Task: estimate the PET-OMat-S (machine-learned potential) result for a neutral H interstitial in CaCu2Al (R-3m) (32-atom cell, from the pure elements).
Answer: defect formation energy -0.2 eV

Q: What does r2SCAN give for a neutral H interstitial in MgGeP2O8 (C2/m) (48-atom cell, from the pure elements)?
A: The defect formation energy is 2.1 eV.

Task: estimate the LDA result for a neutral Mg vacancy (9-fold site) in MgCuAs (Pnma) (48-atom cell, from the pure elements) (remark: doubtful: it includes the strain energy of another functional's geometry).
Answer: defect formation energy 1.2 eV

Task: estimate the HSE06 result for a neutral Al-on-Nb antisite (site 4 of 5) in TiNb12Al3 (Pmmm) (32-atom cell, from the pure elements) (remark: doubtful: it includes the strain energy of another functional's geometry).
Answer: defect formation energy -0.3 eV

Q: What does r2SCAN give for the point defect V<sub>Co</sub><sup>0</sup> in Al<sub>2</sub>CoCu<sub>3</sub>Hf<sub>2</sub> (#156) (32-atom cell, from the pure elements)?
A: The defect formation energy is 1.6 eV.

Task: estimate the r²SCAN+rVV10 result for a neutral Lu vacancy in LuCu2O4 (I41/a) (28-atom cell, from the pure elements) (remark: doubtful: it includes the strain energy of another functional's geometry).
Answer: defect formation energy 11.8 eV

Q: What does PBEsol give for a neutral Sb vacancy in Rb2CaMgSb2 (P-4m2) (24-atom cell, from the pure elements)?
A: The defect formation energy is 3.1 eV.

Task: estimate the HSE06 result for the point defect N<sub>i</sub><sup>0</sup> in ordered Hf<sub>1.5</sub>Ti<sub>0.5</sub>CN (#12) (48-atom cell, from the pure elements) (remark: doubtful: it includes the strain energy of another functional's geometry).
Answer: defect formation energy 3.7 eV

Task: estimate the vdW-DF-cx result for the point defect V<sub>Zn</sub><sup>0</sup> in Al<sub>2</sub>CaZn<sub>4</sub> (#139) (28-atom cell, from the pure elements).
Answer: defect formation energy 0.4 eV

Q: What does PET-OMAD-S (machine-learned potential) give for the point defect V<sub>S</sub><sup>0</sup> (site 2 of 2) in Hf<sub>3</sub>S<sub>4</sub>Te<sub>2</sub> (#164) (36-atom cell, from the pure elements) (remark: doubtful: it includes the strain energy of another functional's geometry)?
A: The defect formation energy is 4.0 eV.

Task: estimate the LDA result for the point defect V<sub>Te</sub><sup>0</sup> (site 2 of 5) in Cd<sub>2</sub>SeTe<sub>5</sub>Zn<sub>4</sub> (#156) (36-atom cell, from the pure elements) (remark: doubtful: it includes the strain energy of another functional's geometry).
Answer: defect formation energy 3.4 eV

Task: estimate the PBEsol result for the point defect V<sub>Te</sub><sup>0</sup> (next to 4 Zn) in ordered Cd<sub>0.5</sub>Zn<sub>0.5</sub>S<sub>0.625</sub>Te<sub>0.375</sub> (#156) (48-atom cell, from the pure elements).
Answer: defect formation energy 3.0 eV

Task: estimate the HSE06 result for the point defect V<sub>La</sub><sup>0</sup> (site 2 of 2) in AlLa<sub>5</sub>Se<sub>8</sub> (#82) (28-atom cell, from the pure elements) (remark: doubtful: it includes the strain energy of another functional's geometry).
Answer: defect formation energy 3.5 eV

Q: What does SevenNet-0 (machine-learned potential) give for the point defect Vac<sub>S</sub><sup>0</sup> in PdS<sub>2</sub>V (#187) (36-atom cell, from the pure elements)?
A: The defect formation energy is 2.1 eV.

Task: estimate the PET-MAD-S 1.6 (machine-learned potential) result for a neutral As-on-Ga antisite in GaAlAs2 (Cm) (40-atom cell, from the pure elements).
Answer: defect formation energy 0.6 eV

Q: What does PET-OMat-S (machine-learned potential) give for a neutral In-on-As antisite (site 2 of 4) in In2AlPAs2 (P3m1) (48-atom cell, from the pure elements)?
A: The defect formation energy is 2.6 eV.

Q: What does LDA give for the point defect V<sub>Sn</sub><sup>0</sup> (site 2 of 2) in Se<sub>10</sub>Sn<sub>4</sub>Zr (#164) (45-atom cell, from the pure elements) (remark: doubtful: it includes the strain energy of another functional's geometry)?
A: The defect formation energy is 4.3 eV.

Task: estimate the HSE06 result for a neutral H interstitial in RhPd3 (Pm-3m) (32-atom cell, Pd-rich) (remark: doubtful: it includes the strain energy of another functional's geometry).
Answer: defect formation energy -0.1 eV

Task: estimate the SevenNet-l3i5 (machine-learned potential) result for a neutral Pt vacancy (next to 8 Al and 2 Cu) in RuPt2CuAl8 (P422) (24-atom cell, from the pure elements).
Answer: defect formation energy 2.7 eV

Task: estimate the rev-vdW-DF2 result for the point defect F<sub>i</sub><sup>0</sup> in Br<sub>6</sub>HfLi<sub>2</sub> (#162) (27-atom cell, from the pure elements).
Answer: defect formation energy -1.4 eV

Q: What does r²SCAN+rVV10 give for the point defect Cu<sub>i</sub><sup>0</sup> in AlAs<sub>6</sub>In<sub>5</sub> (#146) (24-atom cell, from the pure elements) (remark: doubtful)?
A: The defect formation energy is 1.9 eV.

Task: estimate the LDA result for the point defect O<sub>i</sub><sup>0</sup> in CaMg<sub>3</sub>O<sub>4</sub> (#47) (32-atom cell, from the pure elements) (remark: doubtful: it includes the strain energy of another functional's geometry).
Answer: defect formation energy 0.1 eV

Task: estimate the LDA result for the point defect Ge<sub>Cu</sub><sup>0</sup> (4-fold site) in Cu<sub>3</sub>Ga<sub>4</sub>GeLa<sub>2</sub> (#115) (40-atom cell, from the pure elements) (remark: doubtful: it includes the strain energy of another functional's geometry).
Answer: defect formation energy -0.3 eV

Q: What does HSE06 give for the point defect V<sub>Au</sub><sup>0</sup> in AgAuS<sub>2</sub> (#14) (32-atom cell, from the pure elements) (remark: doubtful: it includes the strain energy of another functional's geometry)?
A: The defect formation energy is 3.0 eV.

Q: What does HSE06 give for a neutral Hf vacancy in a sheet of Hf2ZrTiTe8 (36-atom cell, from the pure elements) (remark: doubtful: it includes the strain energy of another functional's geometry)?
A: The defect formation energy is 5.5 eV.

Task: estimate the SOGGA11 result for the point defect V<sub>I</sub><sup>0</sup> (3-fold site) in BrI<sub>2</sub>PZn<sub>3</sub> (#6) (28-atom cell, from the pure elements) (remark: doubtful: it includes the strain energy of another functional's geometry).
Answer: defect formation energy 1.8 eV

Task: estimate the LDA result for the point defect Y<sub>i</sub><sup>0</sup> in GaLa<sub>2</sub>NY (#123) (30-atom cell, from the pure elements) (remark: doubtful: it includes the strain energy of another functional's geometry).
Answer: defect formation energy 2.8 eV

Q: What does AM05 give for the point defect Vac<sub>Mo</sub><sup>0</sup> (next to 2 Mo and 6 V) in Mo<sub>5</sub>V<sub>3</sub> (#229) (32-atom cell, Mo-rich) (remark: doubtful: it includes the strain energy of another functional's geometry)?
A: The defect formation energy is 4.1 eV.

Task: estimate the rev-vdW-DF2 result for a neutral Ca-on-Zn antisite in Ca2Ni2Zn (Immm) (40-atom cell, from the pure elements) (remark: doubtful: it includes the strain energy of another functional's geometry).
Answer: defect formation energy 1.4 eV

Task: estimate the HSE06 result for the point defect V<sub>O</sub><sup>0</sup> (3-fold site) in Hf<sub>5</sub>K<sub>4</sub>O<sub>12</sub> (#164) (42-atom cell, from the pure elements) (remark: doubtful: it includes the strain energy of another functional's geometry).
Answer: defect formation energy 6.4 eV

Q: What does PBEsol give for a neutral Co vacancy in Fe3Co4Si (I4/mmm) (32-atom cell, from the pure elements)?
A: The defect formation energy is 1.3 eV.

Q: What does r²SCAN+SOC give for the point defect V<sub>Ag</sub><sup>0</sup> in Ag<sub>2</sub>Au<sub>7</sub> (#162) (27-atom cell, Au-rich) (remark: doubtful: it includes the strain energy of another functional's geometry)?
A: The defect formation energy is 0.6 eV.